Computed values

polar orthorhombic ZrO2, B_Zr | r2SCAN | shortest B–O bond length, q = +3 1.37 Å | B displacement from the ideal lattice site, charge state +3 1.21 Å | shortest B–O bond length, q = +2 1.44 Å | B displacement from the ideal lattice site, charge state +2 1.11 Å | shortest B–O bond length, q = -1 1.37 Å | B displacement from the ideal lattice site, charge state -1 1.25 Å
tetragonal SnO, B_Sn | HSE06 | shortest B–O bond length, q = +1 1.37 Å | B displacement from the ideal lattice site, charge state +1 1.28 Å
alpha-TeO2 in P41212, B on Te's site | HSE06 (remark: this charge state isn't settled) | shortest B–O bond length, q = +1 1.33 Å | B displacement from the ideal lattice site, charge state +1 0.80 Å | shortest B–O bond length, q = -1 1.35 Å | B displacement from the ideal lattice site, charge state -1 1.32 Å | shortest B–O bond length, q = -3 1.37 Å | B displacement from the ideal lattice site, charge state -3 1.35 Å
wurtzite BeO, B_i | r2SCAN (remark: the guest may have taken a host atom's site) | shortest B–O bond length, q = +3 1.46 Å
cubic In2O3, B_In, on the 24d site with 6 O neighbours at a mean 2.19 Å | HSE06 | shortest B–O bond length, q = +4 1.38 Å | B displacement from the ideal lattice site, charge state +4 1.06 Å | shortest B–O bond length, q = +2 1.45 Å | B displacement from the ideal lattice site, charge state +2 0.86 Å | shortest B–O bond length, q = 0 1.40 Å | B displacement from the ideal lattice site, charge state 0 1.08 Å
cubic Sc2O3, B_Sc, on the 24d site with 6 O neighbours at a mean 2.12 Å | r2SCAN | shortest B–O bond length, q = 0 1.41 Å | B displacement from the ideal lattice site, charge state 0 0.99 Å | shortest B–O bond length, q = -2 1.39 Å | B displacement from the ideal lattice site, charge state -2 1.52 Å
lead zirconium oxide (PbZrO3) in No. 55, B_i | r2SCAN (remark: this charge state isn't settled) | shortest B–O bond length, q = +3 1.38 Å | shortest B–O bond length, q = +2 1.42 Å | shortest B–O bond length, q = -1 1.48 Å
magnesium oxide (MgO), B_i | HSE06 | shortest B–O bond length, q = +3 1.49 Å | shortest B–O bond length, q = 0 1.28 Å | shortest B–O bond length, q = -1 1.36 Å
alpha-Al2O3 in R-3c, interstitial B | r2SCAN (remark: this charge state isn't settled) | shortest B–O bond length, q = +3 1.39 Å | shortest B–O bond length, q = -2 1.45 Å | shortest B–O bond length, q = -3 1.52 Å
cuprite (Cu2O), B_O | r2SCAN | shortest B–O bond length, q = +1 1.31 Å | B displacement from the ideal lattice site, charge state +1 0.75 Å | shortest B–O bond length, q = 0 1.31 Å | B displacement from the ideal lattice site, charge state 0 0.63 Å | shortest B–O bond length, q = -1 1.32 Å | B displacement from the ideal lattice site, charge state -1 0.66 Å
wurtzite ZnO in P63mc, B on Zn's site | DD-RSH-CAM | shortest B–O bond length, q = +1 1.52 Å | B displacement from the ideal lattice site, charge state +1 0.01 Å
rutile TiO2 in P42/mnm, B on Ti's site | DD-RSH-CAM | shortest B–O bond length, q = +3 1.41 Å | B displacement from the ideal lattice site, charge state +3 0.96 Å | shortest B–O bond length, q = +2 1.45 Å | B displacement from the ideal lattice site, charge state +2 0.86 Å | shortest B–O bond length, q = -1 1.38 Å | B displacement from the ideal lattice site, charge state -1 1.15 Å
α-Ga2O3, B_O | DD-RSH-CAM | shortest B–O bond length, q = +5 1.43 Å | B displacement from the ideal lattice site, charge state +5 2.35 Å | shortest B–O bond length, q = +3 1.37 Å | B displacement from the ideal lattice site, charge state +3 2.88 Å | shortest B–O bond length, q = +1 1.50 Å | B displacement from the ideal lattice site, charge state +1 2.47 Å
B-Ta2O5 in No. 15, B_Ta | r2SCAN (remark: this charge state isn't settled) | shortest B–O bond length, q = +4 1.46 Å | B displacement from the ideal lattice site, charge state +4 1.68 Å | shortest B–O bond length, q = +3 1.37 Å | B displacement from the ideal lattice site, charge state +3 1.40 Å | shortest B–O bond length, q = +2 1.39 Å | B displacement from the ideal lattice site, charge state +2 1.18 Å
Dy2O3 in Ia-3, B on Dy's site, on the 8a site with 6 O neighbours at a mean 2.28 Å | DD-RSH-CAM (remark: this charge state isn't settled) | shortest B–O bond length, q = 0 1.37 Å | B displacement from the ideal lattice site, charge state 0 1.20 Å | shortest B–O bond length, q = -1 1.36 Å | B displacement from the ideal lattice site, charge state -1 1.22 Å | shortest B–O bond length, q = -2 1.36 Å | B displacement from the ideal lattice site, charge state -2 1.23 Å
hafnium oxide (HfO2) in No. 137, B_i | HSE06 (remark: this charge state isn't settled) | shortest B–O bond length, q = +3 1.48 Å | shortest B–O bond length, q = -3 1.45 Å